Calculated properties

Crystal & Case & Theory & Remark & Result \\
\hline
Pd/Si-terminated Fe2P-type Pd2Si(0001) with a flat, clean surface & cut with its top layer 1.75 Å above the next (Pd/Si) layer, termination variant 2, primitive surface cell & r2SCAN + Boltzmann transport & this method missed its lab check on pure metals & diffuse scattering fraction 1 - p (0 for specular scattering) 0.118; (ρ$_{film}$ − ρ$_{0}$)·t/2 for a thick film with two identical surfaces 5.88 μΩ cm nm; degree of diffuse electron scattering 1 - p without relaxation (0 when purely specular) 0.100; dρ/d(1/t) per surface in the thick-film limit for specularity parameter p = 0 49.87 μΩ cm nm \\
I atom loss from gaseous InI$_{2}$ to form InI & - & ωB97M-V//ωB97X-D3(BJ) & not checked against measurements & 0 K bond dissociation energy 0.93 eV \\